Computed values

When cubic ZrTiAl₆ in Fm3̄m, cubic is calculated with anisotropic Eliashberg theory in PBEsol, the superconducting transition temperature from anisotropic Eliashberg theory is 0.3 K.
We ran HSE06 on α-Ga₂O₃ and found that its theoretical energy gap is 4.64 eV. Experiment gives Ga2O3 (R-3c) a band gap of 5.1 eV (α, corundum).
When ScMo7 in Im-3m is calculated with PBEsol, the ρ is 9.55 g/cm^3 and the density of states at the Fermi level is 0.64 per eV per atom.
We ran r2SCAN+rVV10 on orthorhombic NaSb₃O₄Cl₂ in Amm2, orthorhombic and found that its net magnetization is 0.00 μ_B/atom.
When tetragonal PrPd₂Ag₇ in P4/mmm, tetragonal is calculated with r²SCAN, the average volume per atom is 18.1 Å^3/atom.
We ran G0W0@r2SCAN on dolomite-type BaTi(BO₃)₂ (start: r²SCAN) and found that its min. E_g^dir (G0W0, r2SCAN start) is 5.00 eV and its difference between the direct and fundamental band gaps (G0W0 from r2SCAN) is 0.00 eV.
We ran r²SCAN on tetragonal LiMnSb in P4/nmm, tetragonal and found that its ρ is 4.51 g/cm^3, its decomposition energy ΔE_d (compound minus competing phases) is -57 meV/atom and its cohesive energy is 2.95 eV atom⁻¹.
When trigonal Na₂CeP₂ in P3̄m1, trigonal (temperature: 600) is calculated with scattering in proportion to the density of states in r2SCAN with spin-orbit coupling, the thermopower of the undoped material at 600 K with DOS-proportional scattering is 745 μV K⁻¹.